Q: What does RPBE give for an InAlAsBi(11-20) slab (R3m, No. 160) (20.1 Å film) (remark: doubtful: it includes the strain energy of another functional's geometry)?
A: The surface energy is 0.34 J m⁻².

Task: estimate the PBE result for the (111) surface of AuBi2 (Fm-3m) (4.1 Å film).
Answer: surface energy 0.34 J m⁻²

Q: What does BLYP give for the (100) surface of rutile WO2 (P42/mnm) (5.0 Å film)?
A: The work function φ is 5.93 eV.
As measured, WO2 (P21/c) has a work function of 4.95 eV.

Task: estimate the PBEsol result for a chalcopyrite zinc germanium phosphide(110) slab (I-42d, No. 122) (7.7 Å film).
Answer: ⟨dNN⟩ 2.301 Å, film thickness t from the outermost nuclear positions 6.437 Å and min. internuclear distance 2.236 Å

Q: What does RPBE give for Ti4Si3Ge (P2/m, No. 10) (under -1% of biaxial strain in the (001) plane (on the ordered crystal's own axes))?
A: The electronic DOS in a window of about ±0.4 eV centered on the Fermi energy is 0.592 states/eV per atom.

Task: estimate the optB88-vdW result for a hafnia(001) slab (Pbca, No. 61) (5.1 Å film).
Answer: computed energy band gap 3.26 eV
Experiment gives bulk HfO2 (phase not stated) a band gap of 6.0 eV.

Task: estimate the PBEsol result for Ba3SrCo4O12 (Pm, No. 6).
Answer: electronic DOS in a window of about ±0.4 eV centered on the Fermi energy 0.440 states/eV per atom, spin polarization near EF -74.03 % and largest single-site spin moment (m_max) 0.770 Bohr magnetons

Task: estimate the PBEsol result for a GaAlN2(11-20) slab (R3m, No. 160) (4.7 Å film).
Answer: ionization potential (IP) 5.41 eV

Task: estimate the HSE06@PBE result for the (110) surface of zircon-type LuPO4 (I41/amd) (9.6 Å film).
Answer: computed energy band gap 6.48 eV
When bulk LuPO4 (I41/amd) is measured, the band gap is 8.27 eV (approximate).

Q: What does HSE06@PBE give for Si substituting for Ge in ilmenite-type ZnGeO3 (R-3) (1 in 8)?
A: The computed maximum gap around the Fermi energy is 4.405 eV and the computed highest occupied to lowest unoccupied eigenvalue gap is 4.405 eV.

Task: estimate the PBEsol result for a CdMgTe2(11-20) slab (P3m1, No. 156) (9.1 Å film).
Answer: surface energy 0.28 J m⁻²

Q: What does PBE give for a scandia(0001) slab (R-3c, No. 167) (7.1 Å film)?
A: The ionization potential (IP) is 8.48 eV.